DFT results

FeNi2Zn (I4/mmm, no. 139) was studied in r2SCAN, where its N(E_F) equals 0.29 per eV per atom.